First-principles data

We ran r2SCAN+rVV10 on K3NaHf2Se6 [C2/m] (no spin) and found that its computed band gap is 2.09 eV.

When Be8 Cd8 O15 S1 [C2] is calculated with r2SCANh, the computed band gap is 2.31 eV.